transition-state theory on rev-vdW-DF2//r²SCAN+rVV10 (no better than guessing on published processes) run on bare TiN(100) compared with a-Si3N4 terminated by 4.3 NH2 and 4.3 NH groups per nm², initial uptake of tricarbonyl(trimethylenemethane)ruthenium after the inhibitor methanethiol (100 Pa; a full layer wherever it stays), precursor at 10 Pa (remark: this method missed its lab check on sticking probabilities; first steps on ideal surfaces, not a film's selectivity; one patch of a glass that a learned potential made; the limits are for a further step that takes 1 s or no time; the slab has a lower form; this approach missed its lab check on selectivity; uptake on TiN(100) is rough) finished: lower limit of log10(uptake rate on TiN(100) / uptake rate on Si3N4) at 150 °C = -15.4, lower limit of log10(uptake rate on TiN(100) / uptake rate on Si3N4) at 250 °C = -12.8, lower limit of log10(uptake rate on TiN(100) / uptake rate on Si3N4) at 350 °C = -11.0, upper limit of the base-10 logarithm of the uptake rate on TiN(100) relative to Si3N4 at 150 °C = -7.1, upper limit of the base-10 logarithm of the uptake rate on TiN(100) relative to Si3N4 at 250 °C = -4.8, upper limit of the base-10 logarithm of the uptake rate on TiN(100) relative to Si3N4 at 350 °C = -4.4